Task: estimate the PET-MAD-S 1.6 (machine-learned potential) result for CPb3 (space group P-4m2) (ε_biax = +1% in the (001) plane).
Answer: strain energy 0.994 meV atom⁻¹ and average in-plane stress (tensile positive) 0.580 GPa